With RPBE + harmonic transition-state theory on rescaled r2SCAN geometries and vibrations, we obtain for argon interstitial migration in Al₃Ni₂ [P3̄m1] (in the (001) plane, along the fastest axis) (remark: not checked against measurements; one saddle of the network is mostly a move of host atoms, with an assumed prefactor; most of the impurity would be trapped at vacancies, so a measured diffusivity would be lower; reaching this path from the most stable site may cost more) a log₁₀[D(100 °C)/(m² s⁻¹)] of -20.5, a log₁₀[D(400 °C)/(m² s⁻¹)] of -14.4, a log₁₀[D(800 °C)/(m² s⁻¹)] of -11.6, a diffusion activation energy Q (from the slope of the Arrhenius plot at 400 °C) of 1.00 eV and a log₁₀[D₀/(m² s⁻¹)] at 400 °C of -6.9.
Calculations on boron interstitial migration in AlMo₃ [Pm3̄n] with RPBE + harmonic transition-state theory on rescaled r2SCAN geometries and vibrations (remark: not checked against measurements; most of the impurity would be trapped at vacancies, so a measured diffusivity would be lower) yield a log₁₀[D(100 °C)/(m² s⁻¹)] of -14.0, a log₁₀[D(400 °C)/(m² s⁻¹)] of -10.7, a log₁₀[D(800 °C)/(m² s⁻¹)] of -9.2, a diffusion activation energy Q (from the slope of the Arrhenius plot at 400 °C) of 0.54 eV and a log₁₀[D₀/(m² s⁻¹)] at 400 °C of -6.7.
Calculations on O migration by the interstitial mechanism in NbSi2 [P6222] (in the slowest direction, along [001]) with PBEsol + harmonic transition-state theory on rescaled r2SCAN geometries and vibrations (remark: not checked against measurements; reaching this path from the most stable site may cost more) yield a log₁₀[D(100 °C)/(m² s⁻¹)] of -17.2, a log₁₀[D(400 °C)/(m² s⁻¹)] of -12.4, a log₁₀[D(800 °C)/(m² s⁻¹)] of -10.2, a diffusion activation energy Q (from the slope of the Arrhenius plot at 400 °C) of 0.80 eV and a log₁₀[D₀/(m² s⁻¹)] at 400 °C of -6.5.
With PBEsol + harmonic transition-state theory on rescaled r2SCAN geometries and vibrations, we obtain for boron interstitial migration in Si₂Ti [Cmcm] (B kicks out Si and occupies its site en route, parallel to [001], the direction of fastest transport) (remark: not checked against measurements; one hop wasn't confirmed by a DFT saddle, so a barrier may be higher; most of the impurity would be trapped at vacancies, so a measured diffusivity would be lower; reaching this path from the most stable site may cost more) a log₁₀[D(100 °C)/(m² s⁻¹)] of -23.7, a log₁₀[D(400 °C)/(m² s⁻¹)] of -15.8, a log₁₀[D(800 °C)/(m² s⁻¹)] of -12.1, a diffusion activation energy Q (from the slope of the Arrhenius plot at 400 °C) of 1.31 eV and a log₁₀[D₀/(m² s⁻¹)] at 400 °C of -6.0.